Computed values

* 4H-SiC (space group P6<sub>3</sub>mc, No. 186), Sc–P defect pair (Sc<sub>Si</sub>–P<sub>C</sub>), 4H polytype, charge +1, spin 1/2, on the quasi-cubic site of C and the quasi-cubic site of Si, about Cs symmetry, nucleus: Si with 4 C at 1.87 to 1.89 Å, 4.48 Å from the atom with the most spin, mean of 2 alike: PBEsol on HSE06 geometries (remark: the isotropic part lacks core polarization) isotropic hyperfine interaction with the ²⁹Si nucleus -3.19 MHz, ²⁹Si dipolar hyperfine coupling T (A∥ = a<sub>iso</sub> + 2T) -2.04 MHz